DFT results

- Ta6CuSn (Pm-3, cubic): SevenNet-0 (machine-learned potential) volume per atom 18.0 Å³/atom
- CdSc2S4 (P-42m, tetragonal): DFT-r2SCAN directionally averaged hole effective mass (harmonic mean) 1.619 m_0
- AgPbTeF (P4/nmm, tetragonal): mBJ CBM effective mass 0.33 m_0
- YRu2SiP (I4mm, tetragonal): DFT-HSE06 volume per atom 15.8 Å³/atom
- CoMoCu (P4/nmm), on the lattice of TiMoCu: DFT-PBEsol lowest zone-centre optic mode frequency (negative when imaginary) 86.67 1/cm
- TiCoAl (I4mm): DFT-PBEsol second-order elastic constant C13 127.5 GPa, second-order elastic constant C33 195.9 GPa, second-order elastic constant C44 99.04 GPa, polarization-averaged intraband plasma energy 3.462 eV, ħω_p,ab 3.319 eV, c-axis Drude plasma frequency 3.733 eV
- Cs2KInCl4 (P2/m, monoclinic): DFT (LDA) volume per atom 33.2 Å³/atom
- LuIr (P63/mmc), +1.2% uniaxial strain along [0001]: HSE12s calculated bandgap 0.00 eV